DFT results

At the DFT (PBEsol) level, ThCoGa4 in Cmcm shows a density of states within about 0.4 eV of the Fermi energy of 0.418 states/eV per atom.
At the DFT (PBE) level, an Ir-for-Co substitution (14-fold site) in Ru2Co3Si5 in P4/mmm (1 in 12) shows a density of states within about 0.4 eV of the Fermi energy of 0.531 states/eV per atom.
According to PBE+D2, elemental silicon-II has a density of states within about 0.4 eV of the Fermi energy of 0.356 states/eV per atom.
According to DFT (PBE), a neutral Hf vacancy in rock-salt hafnium mononitride (32-atom cell) has a density of states within about 0.4 eV of the Fermi energy of 0.278 states/eV per atom.
At the DFT (PBEsol) level, Fe5Co2MnPtNi in Pm (remark: doubtful) shows a density of states within about 0.4 eV of the Fermi energy of 1.073 states/eV per atom and a spin polarisation of the electronic states near the Fermi level of -23.82 %.
According to DFT (PBE), an As-for-Si substitution (site 3 of 4) in CoNi3Si8 in R-3m (4.17% As) has a density of states within about 0.4 eV of the Fermi energy of 0.257 states/eV per atom.
According to DFT (PBE), Sb substituting for Si in TiTaSi2 in Immm (under +1% of biaxial strain in the (010) plane (on the ordered crystal's own axes), 1 in 16) has a density of states within about 0.4 eV of the Fermi energy of 0.525 states/eV per atom.
According to DFT (PBE), a Ti-for-Nb substitution in Ta3Nb2C5 in R-3m (1 in 8) has a density of states within about 0.4 eV of the Fermi energy of 0.334 states/eV per atom.
At the DFT (PBE) level, a Cl-for-Se substitution in a sheet of tantalum(IV) selenide (12.5% Cl) shows a density of states within about 0.4 eV of the Fermi energy of 0.469 states/eV per atom.
At the DFT (PBE) level, Hf substituting for Mo in MoCrC2 in P63/mmc (1 in 8) shows a density of states within about 0.4 eV of the Fermi energy of 0.398 states/eV per atom.
According to DFT (LDA), N substituting for O (next to 3 V) in WVO4 in P-6m2 (1 in 16) has a density of states within about 0.4 eV of the Fermi energy of 0.298 states/eV per atom, a spin polarisation of the electronic states near the Fermi level of -5.68 %, a total magnetization of the cell of 2.118 μB and a max. atomic spin moment ms of 0.521 μB.
At the DFT (r2SCAN) level, a Sc-for-Hf substitution (next to 4 Al, 6 Hf and 2 Zr) in Hf2ZrAl in Pmm2 (1 in 16) shows a density of states within about 0.4 eV of the Fermi energy of 0.881 states/eV per atom.